Q: What does OFR2 give for the (10-10) TiRhAs surface [P-62m] (t_film = 22.3 Å)?
A: The DOS within ~0.2 eV of EF is 0.670 states/eV per atom.

Task: estimate the HSE03 result for Ti_Hf (next to 6 N) in Hf2Nb2CN3 [P4/mmm] (1-in-8 replacement).
Answer: DOS within ~0.4 eV of EF 0.358 states/eV per atom

Q: What does r2SCAN give for TaNb3Pd8 [Immm]?
A: The bulk modulus is 212 GPa.

Q: What does LDA (VWN) give for a (001) film of Pt4NiCu4 (about 7 Å thick (on the ordered crystal's own axes))?
A: The DOS within ~0.2 eV of EF is 1.077 states/eV per atom.

Task: estimate the optB86b-vdW result for the (10-10) surface of Sc6WSb2 [P-62m] (19.6 Å film) (remark: doubtful: it includes the strain energy of another functional's geometry).
Answer: surface energy γ 1.17 J m-2

Task: estimate the AM05 result for Hf3ZrPd2 [P4mm].
Answer: DOS within ~0.4 eV of EF 0.688 states/eV per atom

Task: estimate the r²SCAN+D3(BJ) result for Te_S (q = 0) (next to 3 Bi and 3 Sb) in Bi3SbS3Te3 [Cm] (30-atom simulation cell, with respect to the elemental phases).
Answer: E_f 0.66 eV

Q: What does PET-OMat-S (machine-learned potential) give for the (110) CaPdBi surface [F-43m] (t_film = 11.8 Å)?
A: The surface energy γ is 0.61 J m-2.

Q: What does PBEsol give for the (100) surface of Y4Al2O [I4/mmm] (11.4 Å film)?
A: The surface energy γ is 1.20 J m-2.

Q: What does r2SCAN give for Pd_Ag (q = 0) in CaPd2Ag4 [I4/mmm] (28-atom simulation cell, with respect to the elemental phases)?
A: The E_f is -0.31 eV.

Task: estimate the HSE06 result for a neutral S vacancy in Cu3TeS3F [R3m] (32-atom cell).
Answer: calculated max. energy gap near EF 1.009 eV and calculated energy separation between the highest filled and lowest empty states 1.009 eV

Q: What does PBEsol give for the (110) FeNiCu2 surface [P4mm] (t_film = 3.5 Å)?
A: The work function Φ is 4.79 eV.